Compound	System	Method	Remark	Result
amorphous SiO2 with 4.1 F per nm²	etch step (*O)SiF3 + HCl(g) → *OH + SiClF3(g) (HCl breaking the last Si-O back bond; once the site has reacted with 1 HF), at the Si that starts bonded to F at 1.56, F at 1.57, F at 1.57 and O at 1.61 Å, whose 1.61 Å bond breaks, 1.45 nm² cell	r2SCAN+rVV10	not checked against measurements; one patch of a glass that a learned potential made; one site of one small amorphous model; the surface is metastable, as it has a lower form	adsorption energy before reaction (negative if bound) -0.19 eV; reaction energy (from the separated reactants to the separated products) 0.29 eV; reaction energy (from the separated reactants to the adsorbed products, before desorption) -0.09 eV; desorption energy of the gaseous product 0.38 eV
bare silicon (001) wafer surface, 2×1 reconstructed	reaction GeH4(g) → GeH3* + H* (dissociative adsorption) at facing atoms of two dimer rows (bare Si and bare Si), 2.36 nm² simulation cell	RPBE//r2SCAN+rVV10	not checked against measurements	adsorption energy before reaction (negative if bound) 0.12 eV
otherwise H-terminated Si(110)	reaction Si2H6(g) → SiH3* + SiH3* (dissociative adsorption) at two bonded surface atoms (bare Ge and bare Ge), 1.25 nm² simulation cell	RPBE//r2SCAN+rVV10	not checked against measurements	adsorption energy before reaction (negative if bound) 0.24 eV; reaction energy (from the separated reactants to the product) -0.91 eV